At the r²SCAN with semicore states level, the 24 In atoms in amorphous InGaZnO4 (cooled at 3 K/ps) (defect-free, quenched sample 4) (remark: such values missed their lab check, which had only other elements; a learned potential made the glass) shows an overall mean magnitude of the ¹¹⁵In NMR quadrupolar coupling C_Q of 230 MHz, an average absolute nuclear quadrupole coupling constant (C_Q) of ¹¹⁵In for the 4 sites with 5-fold oxygen coordination of 267 MHz and an average absolute nuclear quadrupole coupling constant (C_Q) of ¹¹⁵In for the 20 sites with 6-fold oxygen coordination of 222 MHz.